Ca2Zn4AlSn3 (C222) by r2SCAN meta-GGA (remark: doubtful) => mixing energy relative to CaZn2Al2 and CaZn2Sn2 in the I4/mmm structure 6.658 meV atom⁻¹